DFT results

| Formula | Case | Theory | Result |
|---|---|---|---|
| gaseous PtO(CH3)2 | - | ωB97X-D3(BJ) | permanent dipole moment 4.01 D |
| gaseous In(CH2SiMe3)3 (CH2SiMe3 has SMILES C[Si](C)(C)[CH2-]) | from the crystal with space group P-1, 2 formula units per primitive cell | rev-vdW-DF2 | total dipole moment 0.61 D; lowest harmonic vibrational wavenumber 30 cm^-1; mean bond length ⟨d(In–C)⟩ 2.189 Å |
| gaseous GeCl3(NCO) | - | PBE0-D3(BJ) | permanent dipole moment 0.61 D; HOMO eigenvalue -9.38 eV; calculated HOMO-LUMO energy gap 7.09 eV; zero-point vibrational energy 47.5 kJ/mol; S°(298 K) 407 J/(mol K); strongest IR band position (harmonic) 2363 cm^-1 |
| gaseous TiF4(NCMe) | NCMe: acetonitrile | PBE0-D3(BJ) | permanent dipole moment 8.17 D; HOMO eigenvalue -10.75 eV; calculated HOMO-LUMO energy gap 8.64 eV; zero-point vibrational energy 148.3 kJ/mol; S°(298 K) 422 J/(mol K); strongest IR band position (harmonic) 774 cm^-1 |
| isolated neutral Ni–Ru atom pair | lowest electronic state found, positive if the Ru end is positive | scalar-relativistic r2SCAN | dipole moment at a separation of 0.7 Å 2.38 D; dipole moment at a separation of 0.8 Å 2.35 D; dipole moment at a separation of 0.9 Å 2.11 D; dipole moment at a separation of 1 Å 1.98 D; dipole moment at a separation of 1.1 Å 1.93 D; dipole moment at a separation of 1.2 Å 1.88 D |
| gaseous Mo(CH2CHCH2)Cp(CO) | - | ωB97X-D3(BJ) | permanent dipole moment 2.47 D |
| isolated neutral He–Au atom pair | lowest electronic state found, positive if the Au end is positive | scalar-relativistic r2SCAN | dipole moment at a separation of 0.35 Å -0.61 D; dipole moment at a separation of 0.4 Å -0.59 D; dipole moment at a separation of 0.45 Å -0.55 D; dipole moment at a separation of 0.5 Å -0.51 D; dipole moment at a separation of 0.6 Å -0.57 D; dipole moment at a separation of 0.7 Å -0.82 D |
| gaseous ReI5 | name: rhenium pentaiodide | ωB97M-V without VV10//ωB97X-D3(BJ) | total dipole moment 0.01 D |
| gaseous MoOF4 | - | PBE0-D3(BJ) | permanent electric dipole moment 0.14 D; energy of the highest occupied molecular orbital (HOMO) -11.95 eV; calculated HOMO–LUMO energy gap 6.98 eV; ZPE 34.2 kJ/mol; S°(298 K) 335 J/(mol K) |
| isolated neutral Al–Kr atom pair | lowest electronic state found, positive if the Kr end is positive | scalar-relativistic r2SCAN | dipole moment at a separation of 0.2 Å -0.07 D; dipole moment at a separation of 0.25 Å 2.25 D; dipole moment at a separation of 0.3 Å -0.76 D; dipole moment at a separation of 0.35 Å 1.59 D; dipole moment at a separation of 0.4 Å 1.88 D; dipole moment at a separation of 0.45 Å 2.16 D |
| gaseous [Pb(OMe)2]2 | - | PBE0-D3(BJ) | permanent dipole moment 0.01 D; HOMO eigenvalue -6.85 eV; calculated HOMO-LUMO energy gap 5.32 eV; zero-point vibrational energy 432.8 kJ/mol; S°(298 K) 578 J/(mol K); strongest IR band position (harmonic) 1088 cm^-1 |
| gaseous Fe(C2Me2)(CO)4 | C2Me2: 2-butyne | PBE0-D3(BJ) | permanent dipole moment 2.67 D; HOMO eigenvalue -6.67 eV; calculated HOMO-LUMO energy gap 5.91 eV; zero-point vibrational energy 317.8 kJ/mol; S°(298 K) 507 J/(mol K); strongest IR band position (harmonic) 2114 cm^-1 |
| gaseous GeBr4 | name: germanium tetrabromide | ωB97M-V without VV10//ωB97X-D3(BJ) | total dipole moment 0.00 D |
| gaseous NbH2(N(CH3)2)Cp2 | - | ωB97X-D3(BJ) | permanent dipole moment 2.49 D |
| gaseous WCl3 | - | PBE0-D3(BJ) | permanent dipole moment 0.00 D; HOMO eigenvalue -6.62 eV; calculated HOMO-LUMO energy gap 3.74 eV; zero-point vibrational energy 9.0 kJ/mol; S°(298 K) 349 J/(mol K); strongest IR band position (harmonic) 420 cm^-1 |
| gaseous TaCl4(OSiMe3) | name: tetrachloro(trimethylsiloxo)tantalum | ωB97M-V without VV10//ωB97X-D3(BJ) | total dipole moment 4.32 D |